r2SCAN predicts that SrMgAu5 (I-4m2) has a unit cell dimension a of 7.225 Å, a c-axis lattice parameter of 5.413 Å, a crystal density of 12.89 g/cm³, an average nearest-neighbor distance ⟨dNN⟩ of 2.835 Å and a separation of the closest pair of atoms of 2.707 Å. r2SCAN+SOC predicts that the HfTa3C2As2 (11-20) surface (P3m1) (thickness t = 5.0 Å) has an electronic DOS in a window of about ±0.2 eV centered on the Fermi energy of 0.481 states/eV per atom. r2SCAN predicts that an oxygen dopant on a nitrogen site (ON) (6-fold site) in SrHf3N4 (P63/mmc) (1 of 24 replaced) has a unit cell dimension a of 3.260 Å, a c-axis lattice parameter of 22.29 Å, an average distance from the dopant site to its 6 nearest neighbors of 2.396 Å and a per-atom volume change ΔV/V0 of 0.230 %. r2SCAN predicts that the (100) surface of YNiO3 (Pnma) (5.5 Å film) has a VBM depth below vacuum of 5.93 eV.